Calculations on scandium aluminate (ScAlO$_{3}$) (#11) (+3% equibiaxial strain in (100)) with rigid-ion Morse (force field) yield a total energy per atom referenced to zero strain of 15.77 meV per atom and an average in-plane stress (σ$_{xx}$ + σ$_{yy}$)/2 (tensile > 0) of 7.066 GPa.
With PBEsol, we obtain for ScIn$_{2}$AlN$_{4}$ (#166) (under biaxial strain of +3.6% in the (0001) plane, other dimensions fixed) a total energy per atom referenced to zero strain of 41.36 meV per atom and an average in-plane stress (σ$_{xx}$ + σ$_{yy}$)/2 (tensile > 0) of 15.60 GPa.
With r²SCAN, we obtain for SrAlGaB$_{2}$O$_{7}$ (#146) (-3% equibiaxial strain in (0001)) a total energy per atom referenced to zero strain of 14.46 meV per atom and an average in-plane stress (σ$_{xx}$ + σ$_{yy}$)/2 (tensile > 0) of -5.429 GPa.
Calculations on half-Heusler ScAuSn (#216) (ε_[001] = -3%, uniaxial) with PBEsol yield a total energy per atom referenced to zero strain of 6.644 meV per atom and a stress along the uniaxial loading direction (positive for tension) of -3.183 GPa.
Calculations on β-SeO2 (Pmc21) (+1.6% biaxial strain in the (001) plane) with optB88-vdW yield a total energy per atom referenced to zero strain of 1.434 meV per atom and an average in-plane stress (σ$_{xx}$ + σ$_{yy}$)/2 (tensile > 0) of 1.118 GPa.
With r²SCAN, we obtain for gamma-CsPbI3 (Pnma) (+1% biaxial strain in the (001) plane) a total energy per atom referenced to zero strain of 0.627 meV per atom and an average in-plane stress (σ$_{xx}$ + σ$_{yy}$)/2 (tensile > 0) of 0.208 GPa.
Calculations on 3R-molybdenum disulfide (-1.6% equibiaxial strain in (0001)) with rev-vdW-DF2 yield a total energy per atom referenced to zero strain of 8.013 meV per atom and an average in-plane stress (σ$_{xx}$ + σ$_{yy}$)/2 (tensile > 0) of -4.571 GPa.
Calculations on K2Cd2OSe2 (C2/m) (-3% biaxial strain in the (010) plane) with MS-PBEl yield a total energy per atom referenced to zero strain of 8.262 meV per atom and an average in-plane stress (σ$_{xx}$ + σ$_{yy}$)/2 (tensile > 0) of -1.613 GPa.
Calculations on KNaTl$_{2}$I$_{4}$ (#10) (ε_[100] = +1.5%, uniaxial) with r²SCAN yield a total energy per atom referenced to zero strain of 0.360 meV per atom and a stress along the uniaxial loading direction (positive for tension) of 0.188 GPa.
With PBEsol, we obtain for monoclinic gallium(III) sulfide (#9) (ε_[010] = -1%, uniaxial) a total energy per atom referenced to zero strain of 0.356 meV per atom and a stress along the uniaxial loading direction (positive for tension) of -0.540 GPa.
With BLYP, we obtain for Ga2Se2Te (I41md) (+1.5% biaxial strain in the (100) plane) a total energy per atom referenced to zero strain of 1.713 meV per atom and an average in-plane stress (σ$_{xx}$ + σ$_{yy}$)/2 (tensile > 0) of 0.621 GPa.
With r²SCAN, we obtain for GaAl$_{2}$P$_{3}$ (#119) (under biaxial strain of +2% in the (001) plane, other dimensions fixed) a total energy per atom referenced to zero strain of 9.783 meV per atom and an average in-plane stress (σ$_{xx}$ + σ$_{yy}$)/2 (tensile > 0) of 3.765 GPa.